First-principles data

(010)-oriented 180° domain boundary in polar orthorhombic Hf0.5Zr0.5O2, space group Pca2_1, with the tetragonal pattern kept and the polar layers shifted by half a cell, cations ordered in planes that alternate along a
functional: r2SCAN+rVV10
remark: not checked against measurements
wall energy: 341.8 mJ/m²
barrier for the whole wall to move one step (with oxygen staying in its cation tetrahedron): 90.6 mJ/m²
field that removes the barrier for the whole wall to move at 0 K (with oxygen staying in its cation tetrahedron): 4.4 MV/cm
change in polarization across the wall (with oxygen staying in its cation tetrahedron): 108.0 μC/cm²
expansion across the wall: 8 pm

(11-20)-oriented 180° wall in LiNbO3 (R3c), 180° Y wall under -3% basal-plane biaxial strain
functional: LDA on r2SCAN+rVV10 geometries
remark: not checked against measurements
wall energy: 142 mJ/m²
barrier for the whole wall to move one step: 62.8 mJ/m²